Calculated properties

PBEsol gives rhombohedral Cr4VN5 (No. 166) a crystallographic density Dx of 6.473 g/cm^3, a ⟨dNN⟩ of 2.025 Å, an a-axis length of 2.906 Å, a unit-cell parameter c of 34.61 Å and a ⟨dNN⟩ (Cr site, 6-fold coordination) of 2.035 Å.